## Ta₃VS₁₀ in P4mm, at 3 GPa
PBE results
mean density of states in a window of roughly ±0.4 eV centred on E_F: 0.485 states/eV per atom
spin polarization near the Fermi level: 9.25 %

## ordered K₀.₇₅Na₀.₂₅Au₂ in P3m1
PBEsol results
mean density of states in a window of roughly ±0.4 eV centred on E_F: 0.245 states/eV per atom

## Fe₆Co₆PtNi in P4mm, -0.5% biaxial strain in the (100) plane
PBE results
mean density of states in a window of roughly ±0.4 eV centred on E_F: 0.849 states/eV per atom
spin polarization near the Fermi level: -59.49 %
max. atomic spin moment m_s: 2.804 μ_B
E(ε) − E(0): 0.326 meV/atom
mean biaxial stress (tension positive): -0.958 GPa

## MgCr₄Se₈ in R3m, on the lattice of MgCr4S8
r2SCAN results
mean density of states in a window of roughly ±0.4 eV centred on E_F: 0.270 states/eV per atom
spin polarization near the Fermi level: 61.90 %
max. atomic spin moment m_s: 2.941 μ_B

## Fe₂CoNiB₄ in Pm, +3.6% shear strain between [001] and [010]
PBEsol results
mean density of states in a window of roughly ±0.4 eV centred on E_F: 0.568 states/eV per atom
spin polarization near the Fermi level: -34.03 %
max. atomic spin moment m_s: 0.780 μ_B
E(ε) − E(0): 6.460 meV/atom
shear component of the stress tensor: 7.507 GPa

## InAuS in Pma2
rVV10 results
mean density of states in a window of roughly ±0.4 eV centred on E_F: 0.153 states/eV per atom

## monoclinic CoSb₂
r2SCAN results
mean density of states in a window of roughly ±0.4 eV centred on E_F: 0.221 states/eV per atom

## Co₄NiSi₁₀ in C2/m
r2SCAN results
mean density of states in a window of roughly ±0.4 eV centred on E_F: 0.260 states/eV per atom

## RhCoCuNi in Cm
PBE results
mean density of states in a window of roughly ±0.4 eV centred on E_F: 1.289 states/eV per atom
spin polarization near the Fermi level: -48.58 %
max. atomic spin moment m_s: 1.916 μ_B
total energy minus that of the Pmm2 configuration in which 50% of pairs are unlike: -17.28 meV/atom

## LuNi₄P₂ in P4₂/mnm
LDA results
mean density of states in a window of roughly ±0.4 eV centred on E_F: 0.668 states/eV per atom

## ordered Sn₀.₅Ge₀.₂₅Si₀.₂₅Te₂ in Pmmm
r2SCAN results
mean density of states in a window of roughly ±0.4 eV centred on E_F: 0.679 states/eV per atom

## ZnFeNiO₄ in Imma, +1% biaxial strain in the (100) plane
r2SCAN results
mean density of states in a window of roughly ±0.4 eV centred on E_F: 0.309 states/eV per atom
spin polarization near the Fermi level: 40.65 %
max. atomic spin moment m_s: 3.193 μ_B

## Ge₂C in P3m1
WC results
mean density of states in a window of roughly ±0.4 eV centred on E_F: 0.148 states/eV per atom

## Sr₃CrN₃ in P6₃/m, +1% uniaxial strain along [0001]
LDA results
mean density of states in a window of roughly ±0.4 eV centred on E_F: 0.307 states/eV per atom

## ordered Pd₂Ge₀.₅Si₀.₅ in P6̄, -1.5% biaxial strain in the (0001) plane
r2SCAN results
mean density of states in a window of roughly ±0.4 eV centred on E_F: 0.211 states/eV per atom
E(ε) − E(0): 3.133 meV/atom
mean biaxial stress (tension positive): -2.365 GPa

## RbTe2Se6 in R-3m, at 1 GPa
rev-vdW-DF2 results
mean density of states in a window of roughly ±0.4 eV centred on E_F: 0.611 states/eV per atom

## ordered W₀.₂₅Mo₀.₇₅Se₀.₇₅Te₁.₂₅ in Pm, -1.5% biaxial strain in the (001) plane
r2SCAN results
mean density of states in a window of roughly ±0.4 eV centred on E_F: 0.244 states/eV per atom

## ordered Hf₀.₅Ti₀.₅WO₄ in Pmmm, -0.8% biaxial strain in the (010) plane
PBE results
mean density of states in a window of roughly ±0.4 eV centred on E_F: 0.586 states/eV per atom
E(ε) − E(0): 2.482 meV/atom
mean biaxial stress (tension positive): -4.304 GPa

## ordered Hf₀.₂₅Zr₀.₅Ti₀.₂₅N in Cccm
MS2 results
mean density of states in a window of roughly ±0.4 eV centred on E_F: 0.341 states/eV per atom

## ordered W₀.₅Mo₀.₅Al₅ in P312
PBE results
mean density of states in a window of roughly ±0.4 eV centred on E_F: 0.189 states/eV per atom

## TaNb5C6 in P-6, -1% biaxial strain in the (0001) plane
r2SCAN results
mean density of states in a window of roughly ±0.4 eV centred on E_F: 0.469 states/eV per atom
E(ε) − E(0): 2.626 meV/atom
mean biaxial stress (tension positive): -3.669 GPa

## Ta3NbC2 in Pm
r2SCAN results
mean density of states in a window of roughly ±0.4 eV centred on E_F: 0.271 states/eV per atom
ΔE vs. P2/m order: -0.764 meV/atom

## Hf₂ZrNbO₈ in Pmm2, -0.75% biaxial strain in the (001) plane
PBE results
remark: doubtful
mean density of states in a window of roughly ±0.4 eV centred on E_F: 0.262 states/eV per atom

## TiFeO₄ in C222, +1.5% uniaxial strain along [110]
PBE results
mean density of states in a window of roughly ±0.4 eV centred on E_F: 0.408 states/eV per atom
max. atomic spin moment m_s: 2.063 μ_B

## BiMnO₂S in Fmm2
rev-vdW-DF2 results
mean density of states in a window of roughly ±0.4 eV centred on E_F: 0.291 states/eV per atom
max. atomic spin moment m_s: 2.936 μ_B

## CuAl₂Se₄ in Fd3̄m, on the lattice of CuCr2Se4
WC results
remark: doubtful
mean density of states in a window of roughly ±0.4 eV centred on E_F: 0.445 states/eV per atom

## cubic MgTi₂O₄
PBE+D2 results
mean density of states in a window of roughly ±0.4 eV centred on E_F: 0.584 states/eV per atom

## ordered Hf₀.₂Ti₀.₈Se₂ in P3̄m1, +1.2% biaxial strain in the (0001) plane
PBE results
mean density of states in a window of roughly ±0.4 eV centred on E_F: 0.293 states/eV per atom

## Ca3LaGe8 in P-4m2
PBE results
mean density of states in a window of roughly ±0.4 eV centred on E_F: 0.344 states/eV per atom

## YMn₆Sn₆ in P6/mmm, on the lattice of ZrMn6Sn6
r2SCAN results
remark: doubtful: the average over energy may be far from the value at the Fermi level itself, and can even change the other way
mean density of states in a window of roughly ±0.4 eV centred on E_F: 0.494 states/eV per atom
spin polarization near the Fermi level: -18.68 %

## TiC in Immm, on the lattice of TiB
r2SCAN results
mean density of states in a window of roughly ±0.4 eV centred on E_F: 0.144 states/eV per atom

## Ca₂Hg₂CTe in P6̄
PBE results
mean density of states in a window of roughly ±0.4 eV centred on E_F: 0.323 states/eV per atom